DFT results

TiSi2 (Fddd), interstitial B, with a the shortest axis and c the longest; PBEsol (remark: not checked against measurements); defect formation energy relative to the lowest-energy B site at the Ti-rich limit where a native defect becomes spontaneous 0.00 eV; defect formation energy relative to the lowest-energy B site at the Si-rich limit where a native defect becomes spontaneous 0.00 eV; ΔE_f relative to the most stable B site (midpoint chemical potentials) 0.00 eV
InGaZnO₄ (amorphous, low density, 4.75 g/cm³), O atom (bonded to 2 In and 2 Ga; to 2 In and 1 Ga without the defect; 2.79 Å from the defect) at interstitial H (charge -1; as H on metal; nearest metals Ga at 1.6 Å, In at 2.2 Å, Zn at 3.5 Å, Zn at 3.8 Å and In at 4.0 Å); LAK on r2SCAN geometries (remark: such values missed their lab check; a learned potential made the glass; usually not the lowest form at this charge; the sign means little, as η is near 1); ¹⁷O quadrupolar coupling constant C_Q 2.61 MHz
the reaction Ir(Cp)* → Ir* + (Cp)* on Ir(111); harmonic transition-state theory on optB88-vdW//rev-vdW-DF2 (remark: the same calculation in rev-vdW-DF2 missed its lab check on barriers; DFT didn't follow the whole path); log10 of the rate constant of the forward reaction in s⁻¹ at 200 °C -1.7; log10 of the rate constant of the forward reaction in s⁻¹ at 300 °C 0.4; log10 of the rate constant of the forward reaction in s⁻¹ at 400 °C 1.9; log10 of the backward rate constant in site⁻¹ s⁻¹ at 300 °C and unit coverages 7.6
a single Ru adatom on bare α-MoO3(010), unreacted with the surface; PBEsol (remark: the same calculation in r2SCAN+rVV10 missed its lab check); adsorption energy relative to the isolated gas-phase atom (positive = exothermic) 4.77 eV